DFT results

crystal; system; method; remark; onset of the O K-edge absorption (where the cross-section reaches 0.25 Mb) [eV]; centroid of the O K-edge absorption (over 528 to 548 eV) [eV]; peak energy of the O K-edge absorption (the only peak) [eV]
amorphous InGaZnO4 of low density (5.24 g/cm³); mean spectrum of 32 random O atoms, defect-free, 1 eV broadening, energy scale calibrated to ZnO's measured peak; LAK with a full core hole on r2SCAN geometries; "such values missed their lab check; a learned potential made the glass"; 531.88; 538.48; 534.3